Calculated properties

Task: estimate the rev-vdW-DF2 result for a two-dimensional crystal of PbSnO$_{2}$ (P4/nmm, no. 129) (3-layer slab).
Answer: theoretical smallest direct gap 1.625 eV

Task: estimate the DFT (PBEsol) result for the (11-20) facet of TiCrC$_{2}$ (R-3m, no. 166) (thickness t = 4.4 Å) (remark: doubtful).
Answer: work function 4.33 eV